First-principles data

The reaction SiHCl3(g) → SiHCl2* + Cl* (dissociative adsorption; SiHCl2 goes to the C atom and Cl to the Si atom) at two bonded surface atoms (bare Si and bare C) on otherwise H-terminated 4H-SiC(112̄0) (1.07 nm² supercell) was studied in r2SCAN+rVV10, where its Si-C distance at the transition state (a bond that the reaction forms) equals 2.85 Å, its Cl-Si distance at the transition state (a bond that the reaction forms) equals 2.39 Å, its Si-Cl distance at the transition state (a bond that the reaction breaks) equals 2.19 Å and its lower bound on the transition state's imaginary frequency equals 76 cm-1.